We ran DFT (PBEsol) on Na$_2$CdThTe$_4$ (space group P2/m) (remark: without LO-TO splitting) and found that its ω$_{max}$(Γ) is 167 cm-1.